Simulation summary

| compound | space group | method | E_coh (DMC) [eV atom⁻¹] |
|---|---|---|---|
| AlTeI | P21/c | diffusion Monte Carlo on cohesion (with LDA's fixed nodes) | 3.16 |